Calculated properties

crystal & space group & case & theory & remark & result \\
\hline
PdHgF$_6$ & R$\bar{3}$ & - & WC & - & effective mass of electrons 2.29 m0 \\
AuAg & I41/amd & started as Fddd & PBEsol & - & computed band gap E$_g$ 0.00 eV \\
ScGaH$_4$F$_2$ & I4/mmm & - & SevenNet-0 (machine-learned potential) & without LO-TO splitting & highest Γ-point phonon frequency 2084 cm-1 \\
Au$_2$InBi$_3$ & P4/mmm & - & r2SCAN & - & E$_f$ 0.14 eV/atom \\